According to PET-MAD-S 1.6+D3(BJ) (machine-learned potential), Br4C2S2 (P2_1/c) (remark: doubtful: it relaxed to a cell whose proportions differ from the given one's by over 8%) has a volume of 25.2 Å³/atom.